First-principles data

At the r2SCAN meta-GGA level, the (112) face of nickel chromate (NiCrO₄) [No. 63] shows a surface formation energy of 0.64 J m-2.
According to r2SCAN+rVV10, a CdSiN₂(110) slab [No. 33] has a surface formation energy of 1.99 J m-2.
At the r2SCAN meta-GGA level, a Zr₄GaN₂(101̄3) slab [No. 194] shows a surface formation energy of 1.85 J m-2.
At the r2SCAN meta-GGA level, a TaBeB(101̄2) slab [No. 194] shows a surface formation energy of 3.43 J m-2.
According to r2SCAN meta-GGA, the (110) surface of ThPdSi [I41md] has a surface formation energy of 1.40 J m-2.
At the r2SCAN+rVV10 level, a Ca₃AlN₃(100) slab [No. 14] shows a surface formation energy of 1.18 J m-2.
According to DFT (PBEsol), a CaRhBi(100) slab [No. 62] has a surface formation energy of 0.84 J m-2.
At the r2SCAN meta-GGA level, the (101̄7) face of calcium nitride fluoride (Ca₂NF) [No. 166] shows a surface formation energy of 0.81 J m-2.
According to r2SCAN meta-GGA, a La₇MnTa₈O₈N₁₆(101) slab [No. 1] has a surface formation energy of 1.52 J m-2.
At the r2SCAN+rVV10 level, a CsAlTe₃(130) slab [No. 14] shows a surface formation energy of 0.23 J m-2.
At the r2SCAN+rVV10 level, a Ba₂La₂Se₅(131) slab [No. 63] shows a surface formation energy of 0.60 J m-2.
According to r2SCAN meta-GGA, a Tm₂Ir₂Cu(112) slab [No. 71] has a surface formation energy of 1.53 J m-2.
At the r2SCAN+rVV10 level, the (130) face of BiMg₂O₂(PO₄) [No. 63] shows a surface formation energy of 1.02 J m-2.
At the r2SCAN+rVV10 level, a Tl₃SiTe₃(010) slab [No. 2] shows a surface formation energy of 0.31 J m-2.
According to r2SCAN meta-GGA, a Zr₃SbN(150) slab [No. 63] has a surface formation energy of 1.45 J m-2.
According to RPBE, a PtCd₂In(202̄1) slab [No. 194] has a surface formation energy of 0.60 J m-2.